1. trimolybdenum silicide (Mo3Si) [Pm-3n, no. 223], randomly distributed substitutional C on Mo sites, 6.2 defects per 100 lattice sites, i.e. 8% of the Mo sublattice: GGA-PBEsol (remark: many defects may have changed form on relaxing) shortest distance from C to the nearest C 2.96 Å, shortest distance from C to the nearest Si 1.90 Å, shortest distance from C to the nearest Mo 2.06 Å, shortest distance from Si to the nearest Si 3.81 Å, shortest distance from Si to the nearest Mo 2.46 Å, shortest distance from Mo to the nearest Mo 2.35 Å